crystal  space group  case  method  remark  result
Cu6GaZn  P-6m2  Si_Ga center, site fraction 1/6  DFT (r2SCAN)  -  unit cell dimension a 5.140 Å; unit-cell edge length c 4.181 Å; average distance from the impurity site to the 12 nearest atoms 2.542 Å; change in average atomic volume -0.373 %
Ca3Ir4Sn4(001)  I-43m  slab thickness = 8.0 Å  HSEsol  doubtful: it includes the strain energy of another functional's geometry  surface formation energy 1.5 J/m²
ordered AlP0.625Sb0.375  Amm2  neutral Va_P center (site 1 of 4), simulation box of 32 atoms  DFT (r2SCAN)  -  total spin moment per cell 1 μB; largest local magnetic moment (spin contribution) 0.115 μB
Cu2SbTe3  Cc  Co_Cu center (site 1 of 2), site fraction 1/12  DFT (r2SCAN)  -  unit cell dimension a 7.434 Å; length of lattice vector b 13.05 Å; unit-cell edge length c 7.602 Å; average distance from the impurity site to the 4 nearest atoms 2.415 Å; change in average atomic volume -1.369 %
IrPtSi4  Fddd  Al substituting for Si, 1 in 16  DFT-PBEsol  -  electronic density of states near the Fermi level (within about 0.4 eV) 0.249 states/eV per atom
Na2RbSe4Ta(100)  I-42m  slab thickness = 3.8 Å  BEEF-vdW  -  conduction band minimum below the vacuum level 3.9 eV
CaGeO3 wollastonite  -  Cu_Ge center (site 2 of 3), site fraction 1/6  DFT (LDA)  -  calculated largest spacing between adjacent energy levels near the Fermi level 2.416 eV; calculated energy gap between occupied and unoccupied states 0.397 eV
Ti2WMoTe8  P-6m2  neutral Te-on-W antisite, 48-atom cell, from the pure elements  r2SCAN+SOC  doubtful: it includes the strain energy of another functional's geometry  E_form 2.7 eV
SrPdZnSn2  P4/nmm  (100) surface, 6.8 Å film  DFT (r2SCAN)  -  surface formation energy 0.9 J/m²
In3NSb2  I-4m2  neutral Va_In center (next to 2 N), simulation box of 30 atoms  hybrid DFT (HSE06)  -  electronic density of states near the Fermi level (within about 0.4 eV) 0.197 states/eV per atom
ordered Ge0.9375Si0.0625  Fmm2  Ga_Ge center (site 4 of 5), site fraction 1/30  hybrid DFT (HSE06)  doubtful: it includes the strain energy of another functional's geometry  substitutional energy 0.4 eV
Co2Fe8Si  C2/m  -  hybrid DFT (HSE06)  doubtful: it includes the strain energy of another functional's geometry  E_f -0.2 eV/atom